Computed values

Pb₄BeS₄Se in Cm, monoclinic was studied in GGA-PBE, where its enthalpy of formation equals -0.56 eV atom⁻¹.